DFT results

crystal  space group  method  volume [Å^3/atom]
Y$_4$As$_2$PSb  Cmmm, no. 65  r2SCAN  25.5
tetragonal cesium strontium chloride  -  mBEEF  36.6
ScIn4N5  I4/m  MACE-MPA-0 (machine-learned potential)  12.7
CsKSiF$_2$Br$_2$Cl$_2$  F222, no. 22  PBEsol  27.2
Cu3Ge  Pm-3m  r2SCAN  12.4
ScBi$_2$SbTe$_6$  Pm, no. 6  rVV10  34.4
RuFeP$_4$  P2/m, no. 10  r²SCAN+rVV10  13.5
Nb3Co2Rh  Cm  r2SCAN  14.5